## fluorine substituting for oxygen in amorphous InGaZnO₄, nearest neighbors of the original O atom: Ga (1.85 Å), Zn (2.05 Å), In (2.16 Å), In (2.55 Å), EF = EC, vs. ½F₂ and ½O₂
DD-PBE0 results
remark: a learned potential made the glass; not checked against measurements; one site in one model
formation energy at charge +1: -0.47 eV
formation energy at charge -1: 0.16 eV

## Hf(NH2) adsorbed on Hf/N-terminated HfN(100)
r2SCAN+rVV10//rev-vdW-DF2 results
remark: the same calculation in rev-vdW-DF2 missed its lab check
energy of formation from Hf(s), NH₃(g) and H₂(g): -0.05 eV

## O interstitial in amorphous In-Zn-O (In:Zn = 1:1), at a site where it rests at charge 0 as a peroxide ion, with O bonded to Zn at 1.94 Å, In at 2.22 Å, Zn at 2.38 Å, and O bonded to Zn at 1.95 Å, In at 2.28 Å, Zn at 2.47 Å, Fermi level at the conduction band minimum, against ½O2
DD-PBE0 results
remark: a learned potential made the glass; not checked against measurements, and a related check on crystals missed; one site in one model
formation energy at charge 0: 1.03 eV
formation energy at charge -2: -0.58 eV

## CH2CNHC adsorbed on Ni(111)
optB88-vdW//rev-vdW-DF2 results
remark: the same calculation in rev-vdW-DF2 missed its lab check
ΔE_form with CH₄, NH₃ and H₂ gases as the energy reference: 4.32 eV

## CH2CC adsorbed on Al/Rh-terminated RhAl(110)
RPBE//rev-vdW-DF2 results
remark: the same calculation in rev-vdW-DF2 missed its lab check
energy of formation from CH₄(g) and H₂(g): 5.38 eV

## Mo(CO)₅ adsorbate on Mo(321)
optB88-vdW//rev-vdW-DF2 results
remark: the same calculation in rev-vdW-DF2 missed its lab check
formation energy relative to Mo(s), CH₄(g), H₂O(g) and H₂(g): 4.28 eV

## c-[C(CH(CH₃)₂)CH₂CH₂CH(CH₃)CHCH] adsorbed on Ru(101̄5)
r2SCAN+rVV10//rev-vdW-DF2 results
remark: the same calculation in rev-vdW-DF2 missed its lab check
energy of formation from CH₄(g) and H₂(g): 5.86 eV

## CH₃N(C)CHCH(O)N(CH₃)CH₃ adsorbate on Co(0001)
optB88-vdW//rev-vdW-DF2 results
remark: the same calculation in rev-vdW-DF2 missed its lab check
formation energy (gas-phase reference states: CH₄, NH₃, H₂O, H₂): 6.22 eV

## Si(CH₃)(OH) adsorbate on W(110)
RPBE//rev-vdW-DF2 results
remark: the same calculation in rev-vdW-DF2 missed its lab check
formation energy (gas-phase reference states: CH₄, SiH₄, H₂O, H₂): -1.26 eV

## SiHOCH3 adsorbed on Si-terminated NbSi2(10-12)
r2SCAN+rVV10//rev-vdW-DF2 results
remark: the same calculation in rev-vdW-DF2 missed its lab check; the surface itself rearranges
formation energy (gas-phase reference states: CH₄, H₂O, SiH₄, H₂): -0.52 eV

## CHNH(ads) on TiSi(210) (Si-term., b < c < a)
rev-vdW-DF2 results
remark: this method missed its lab check
ΔE_form with CH₄, NH₃ and H₂ gases as the energy reference: 1.09 eV

## F_O in amorphous In-Ga oxide (In:Ga = 1:2), mean over 3 sites with 2 Ga around the defect's anion, Fermi level at the conduction band minimum, against ½F2 and ½O2
HSE results
remark: a learned potential made the glass; not checked against measurements; some sites trap no further electrons
formation energy at charge +1: -0.37 eV

## doubly H-occupied O vacancy in amorphous indium gallium zinc oxide (In:Ga:Zn = 5:1:6), site average, EF at the conduction-band edge, referenced to ½O₂ and ½H₂
HSE06 (relaxed in HSE06) results
remark: a learned potential made the glass; not checked against measurements
formation energy at charge +2: 1.81 eV

## NH2 adsorbed on Rh(111) precovered with 1.3 acac per nm², 1.57 nm² cell, acac: acetylacetonate
rev-vdW-DF2 results
remark: this method missed its lab check on clean surfaces
energy of formation from NH₃(g) and H₂(g): -0.51 eV

## SiFI2 adsorbed on Si-terminated hexagonal MoSi2(10-11)
rev-vdW-DF2 results
remark: this method missed its lab check; an adsorbate has partly split
formation energy (gas-phase reference states: HF, SiH₄, HI, H₂): -3.75 eV

## a Ge vacancy near the interface of SiO2 on Si0.75Ge0.25(001) strained to Si, 6.3 Å into the Si0.75Ge0.25 from interface 1, at a site bonded to 1 Ge + 3 Si, Fermi level at the VBM of Si0.75Ge0.25, against Ge
HSE results
remark: one site in one model; not checked against measurements
formation energy of the defect with charge q = 0: 3.90 eV
formation energy of the defect with charge q = -1: 4.27 eV

## F interstitial in amorphous In-Ga-O (In:Ga = 1:5), site occupied as fluoride at defect charge -1, F shared by two Ga cations 1.98 and 2.01 Å away, electron chemical potential at the CBM, ½F₂ reference state
DD-PBE0 results
remark: a learned potential made the glass; not checked against measurements; one site in one model
formation energy at charge -1: -3.82 eV

## N on O's site in amorphous In-Ga oxide (In:Ga = 1:1), at an O site originally bonded to Ga at 1.84 Å, Ga at 1.84 Å, In at 2.18 Å, Fermi level at the conduction band minimum, against ½N2 and ½O2
DD-PBE0 results
remark: a learned potential made the glass; not checked against measurements, and a related check on crystals missed; one site in one model
formation energy at charge -1: 3.79 eV

## CH₃CH(C)CH₃ on Al/Ni-terminated NiAl(110)
r2SCAN+rVV10//rev-vdW-DF2 results
remark: the same calculation in rev-vdW-DF2 missed its lab check
energy of formation from CH₄(g) and H₂(g): 3.43 eV

## N_O in amorphous In-Zn oxide (In:Zn = 1:2), site average, EF at the conduction-band edge, referenced to ½N₂ and ½O₂
HSE06 (relaxed in HSE06) results
remark: a learned potential made the glass; not checked against measurements, and a related check on crystals missed
formation energy at charge +1: 5.07 eV
formation energy at charge 0: 4.66 eV
formation energy at charge -1: 4.03 eV

## Ti(N(CH3)2)2 adsorbed on Al-terminated Al3Ti(110)
r2SCAN+rVV10//rev-vdW-DF2 results
remark: the same calculation in rev-vdW-DF2 missed its lab check; may include the slab's own magnetism
formation energy relative to Ti(s), CH₄(g), NH₃(g) and H₂(g): 1.43 eV

## Ti(CH3CH(CH3)O)4(NH3) adsorbed on N/Ti-terminated TiN(100)
r2SCAN+rVV10//rev-vdW-DF2 results
remark: the same calculation in rev-vdW-DF2 missed its lab check
formation energy referenced to solid Ti and gas-phase CH₄, H₂O, NH₃ and H₂: -0.16 eV

## CCCC on Al/Ir-terminated IrAl(110)
RPBE//rev-vdW-DF2 results
remark: the same calculation in rev-vdW-DF2 missed its lab check
energy of formation from CH₄(g) and H₂(g): 8.88 eV

## F interstitial in amorphous Ga-Zn-O (Ga:Zn = 1:2), site occupied as fluoride at defect charge -1, F sitting 1.99 and 2.12 Å from two Zn cations and 2.01 Å from one Ga, electron chemical potential at the CBM, ½F₂ reference state
HSE06 (relaxed in HSE06) results
remark: a learned potential made the glass; not checked against measurements; one site in one model
formation energy at charge -1: -3.30 eV

## Al(acac) adsorbed on Al/Sc-terminated Al3Sc(111), acac: acetylacetonate
rev-vdW-DF2 results
remark: this method missed its lab check
formation energy relative to Al(s), CH₄(g), H₂O(g) and H₂(g): 3.05 eV

## cyclo[CH(SiI)CHCHCHCH] on Si-terminated PtSi(011) (axes b < a < c)
optB88-vdW//rev-vdW-DF2 results
remark: the same calculation in rev-vdW-DF2 missed its lab check; some starts fell apart, so it may be short-lived
formation energy (gas-phase reference states: HI, SiH₄, CH₄, H₂): 3.13 eV

## CHC(ads) on Al-terminated CuAl₂(001), θ phase
rev-vdW-DF2 results
remark: this method missed its lab check; the surface itself rearranges
energy of formation from CH₄(g) and H₂(g): 3.26 eV

## amorphous gallium zinc oxide (Ga:Zn = 2:1) with self-trapped holes forming a peroxide defect of charge +2, within a few angstroms of a valence-band-edge oxygen atom, originally with zinc neighbors at 1.86, 1.87 and 1.90 Å, Fermi energy at the conduction band edge, with respect to the perfect film
HSE results
remark: a learned potential made the glass; not checked against measurements, and a related check on crystals missed; one site in one model
formation energy at charge +2: 4.78 eV

## Ti(CH3NCH2)(N(CH3)2)3 adsorbed on Al-terminated γ-TiAl(110)
optB88-vdW//rev-vdW-DF2 results
remark: the same calculation in rev-vdW-DF2 missed its lab check
formation energy relative to Ti(s), CH₄(g), NH₃(g) and H₂(g): 4.02 eV

## interstitial N₂ in amorphous InGaZnO_x (In:Ga:Zn = 2:3:1), EF = E_CBM, with respect to N₂(g), site bordering a void, geometry at charge 0: N₂ molecule, both N atoms without metal bonds
HSE results
remark: a learned potential made the glass; not checked against measurements; without dispersion; one site in one model
formation energy at charge 0: 1.50 eV

## silicon vacancy (V_Si) in the vicinity of the Si(001)-HfO₂ interface, 0.3 Å into the Si from interface 1, the upper (001) face of Si against HfO2, at a site bonded to 2 O + 2 Si, Fermi level at the VBM of Si, against Si
r²SCAN results
remark: one site in one model; includes a wider rearrangement of the stack; not converged with the cell's size; not checked against measurements
formation energy of the defect with charge q = -1: 3.83 eV
formation energy of the defect with charge q = -2: 4.42 eV

## CHOH adsorbate on Ir(211)
RPBE//rev-vdW-DF2 results
remark: the same calculation in rev-vdW-DF2 missed its lab check
ΔE_form with CH₄, H₂O and H₂ gases as the energy reference: 1.10 eV